DFT results

With r2SCAN meta-GGA, we obtain for Ga3RuZr3 (C2/m) an ε2 at 3 eV excluding the intraband (Drude) term of 13 and an ε2 at 5 eV excluding the intraband (Drude) term of 8.4.
Calculations on LaIrPtGa2 (P4/nmm) with r2SCAN meta-GGA yield an ε2 at 3 eV excluding the intraband (Drude) term of 11 and an ε2 at 5 eV excluding the intraband (Drude) term of 7.4.
Calculations on In3ZnPd3 (R-3m) with r2SCAN meta-GGA yield an ε2 at 3 eV excluding the intraband (Drude) term of 7.9 and an ε2 at 5 eV excluding the intraband (Drude) term of 5.7.
Calculations on La5PdGa4 (P4/mmm) with r2SCAN meta-GGA yield an ε2 at 0.5 eV excluding the intraband (Drude) term of 46, an ε2 at 0.75 eV excluding the intraband (Drude) term of 50, an ε2 at 1 eV excluding the intraband (Drude) term of 52, an ε2 at 1.25 eV excluding the intraband (Drude) term of 48, an ε2 at 1.5 eV excluding the intraband (Drude) term of 34 and an ε2 at 2 eV excluding the intraband (Drude) term of 20.
Calculations on Ga3Zn2Mg (R-3m) with r2SCAN meta-GGA yield an ε2 at 0.5 eV excluding the intraband (Drude) term of 174, an ε2 at 0.75 eV excluding the intraband (Drude) term of 103, an ε2 at 1 eV excluding the intraband (Drude) term of 78, an ε2 at 1.25 eV excluding the intraband (Drude) term of 56, an ε2 at 1.5 eV excluding the intraband (Drude) term of 43 and an ε2 at 2 eV excluding the intraband (Drude) term of 23.
With r2SCAN meta-GGA, we obtain for Ag2Pt5Ni (I4/mmm) an ε2 at 0.5 eV excluding the intraband (Drude) term of 119, an ε2 at 0.75 eV excluding the intraband (Drude) term of 81, an ε2 at 1 eV excluding the intraband (Drude) term of 70, an ε2 at 1.25 eV excluding the intraband (Drude) term of 42, an ε2 at 1.5 eV excluding the intraband (Drude) term of 33 and an ε2 at 2 eV excluding the intraband (Drude) term of 22.
With r²SCAN+rVV10, we obtain for MgLa3O (Cmmm) an ε2 at 3 eV excluding the intraband (Drude) term of 5.5 and an ε2 at 5 eV excluding the intraband (Drude) term of 3.9.
With r2SCAN meta-GGA, we obtain for Pt2YSi2 (I4/mmm) an ε2 at 0.5 eV excluding the intraband (Drude) term of 41, an ε2 at 0.75 eV excluding the intraband (Drude) term of 41, an ε2 at 1 eV excluding the intraband (Drude) term of 30, an ε2 at 1.25 eV excluding the intraband (Drude) term of 22, an ε2 at 1.5 eV excluding the intraband (Drude) term of 19 and an ε2 at 2 eV excluding the intraband (Drude) term of 11.
Calculations on CuRhHfMg (F-43m) with r2SCAN meta-GGA yield an ε2 at 3 eV excluding the intraband (Drude) term of 14 and an ε2 at 5 eV excluding the intraband (Drude) term of 11.
With r²SCAN+U, we obtain for V4Pd3CaO12 (R-3) an ε2 at 0.5 eV excluding the intraband (Drude) term of 4.7, an ε2 at 0.75 eV excluding the intraband (Drude) term of 9.7, an ε2 at 1 eV excluding the intraband (Drude) term of 12, an ε2 at 1.25 eV excluding the intraband (Drude) term of 9.9, an ε2 at 1.5 eV excluding the intraband (Drude) term of 7.5 and an ε2 at 2 eV excluding the intraband (Drude) term of 4.9.
With r2SCAN meta-GGA, we obtain for AgRh2Si (P4/mmm) an ε2 at 0.5 eV excluding the intraband (Drude) term of 37, an ε2 at 0.75 eV excluding the intraband (Drude) term of 26, an ε2 at 1 eV excluding the intraband (Drude) term of 25, an ε2 at 1.25 eV excluding the intraband (Drude) term of 22, an ε2 at 1.5 eV excluding the intraband (Drude) term of 23 and an ε2 at 2 eV excluding the intraband (Drude) term of 17.
With r2SCAN meta-GGA, we obtain for CoMg3Y4 (P4/mmm) an ε2 at 3 eV excluding the intraband (Drude) term of 9.9 and an ε2 at 5 eV excluding the intraband (Drude) term of 5.5.